First-principles data

We ran LAK on alpha-SnS (Pnma) and found that its directionally averaged hole effective mass (harmonic mean) is 0.602 m₀. Experiment gives it a hole mass of 0.95 m_e (orthorhombic, density-of-states).

We ran AM05 on Ta3Ni4 (I4/mmm) (remark: doubtful: it includes the strain energy of another functional's geometry) and found that its formation energy is -0.28 eV atom⁻¹.